Simulation summary

r2SCAN gives In7Te (Fm-3m, no. 225) a DOS at the Fermi level (SOC included) of 0.38 per eV per atom. r2SCAN+rVV10 gives AcSb (Fm-3m, no. 225) a DOS at the Fermi level (SOC included) of 0.04 per eV per atom.